Calculated properties

clean Ge(001)-2x1, neutral S atom on Ge's site, 1.28 nm² surface cell
functional: rev-vdW-DF2//r2SCAN+rVV10
remark: r2SCAN+rVV10 missed its lab check; includes a rearrangement of the surface; may include the trapping of the dopant's carrier
segregation energy from the ninth atomic layer to the fourth atomic layer (under a dimer row) (negative if favourable): -1.06 eV